[r2SCAN+rVV10] Ba3LaS4 in P2/c, No. 13: shear modulus = 31 GPa, Young's modulus = 77 GPa